crystal & symmetry & case & functional & result \\
\hline
Hf2SrBaO6 & Pmm2, #25 & +2.4% uniaxial strain along [001] & DFT (PBE) & lattice constant a 4.160 Å; lattice constant b 5.865 Å; lattice constant c 6.055 Å; density 7.619 g/cm³; mean distance to the nearest neighbour 2.228 Å; shortest distance from Ba to its first shell of neighbours 2.933 Å \\
hafnium zirconium oxide HfZrO$_4$ & Pmmn & - & GLLB-SC & theoretical band gap 7.34 eV \\